Within PBE, MnAg2Sn (Fm-3m) is found to have a max. atomic spin moment m_s of 4.039 μ_B. Mn4In3Al2O14 (P321) was studied in PBE+U, where its max. atomic spin moment m_s equals 3.870 μ_B.